Computed values

Na6LiAgS4 in C2/m, -1% biaxial strain in the (010) plane
functional: PET-OMat-S (machine-learned potential)
average volume per atom: 23.3 Å³ per atom

ordered In₀.₅Al₀.₅P in #156, (112̄0) biaxial strain, ε = +1%
functional: PET-MAD-S 1.6 (machine-learned potential)
average volume per atom: 23.3 Å³ per atom

SnGeO4 in P-3m1
functional: rVV10
average volume per atom: 12.6 Å³ per atom

SnSi₄C₂Ge₃ in #8, +2% [001] uniaxial strain
functional: SevenNet-l3i5 (machine-learned potential)
average volume per atom: 17.8 Å³ per atom

ordered Ge₀.₅Si₀.₅O₂ in #69, under an applied pressure of 8 GPa
functional: PET-OMat-S+D3(BJ) (machine-learned potential)
average volume per atom: 18.3 Å³ per atom

FeAg in #123
functional: EAM (force field)
average volume per atom: 15.0 Å³ per atom

Ag₅Sb₂Ni₃O₁₀ in #2
functional: PBE+U
average volume per atom: 13.2 Å³ per atom

ordered Hf₀.₅Ti₀.₅O₂ in #47, -0.75% [010] uniaxial strain
functional: rSCAN
average volume per atom: 11.4 Å³ per atom